DFT results

| Formula | System | Method | Hydrogen-hydrogen distance at the transition state for the bond the reaction forms [Å] | Saddle-point distance R(Si···O) of the bond formed in the reaction [Å] | Saddle-point distance R(O···H) of the bond broken in the reaction [Å] | Saddle-point distance R(Si···H) of the bond broken in the reaction [Å] | Lower bound for the imaginary frequency ν‡ at the saddle point [cm-1] |
|---|---|---|---|---|---|---|---|
| low-cristobalite SiO2(101) carrying 4.9 single (Q³) SiOH groups per 100 Å² | reaction O-SiH3* + HCOOH → O-SiH2(O2CH)* + H2 (co-reactant's ligand exchange; following O-H* + SiH3(NiPr2) → O-SiH3* + HNiPr2; the grafted Si is bonded to one O of the surface), simulation cell of area 1.63 nm² | r2SCAN+rVV10 | 1.03 | 1.83 | 1.18 | 1.65 | 725 |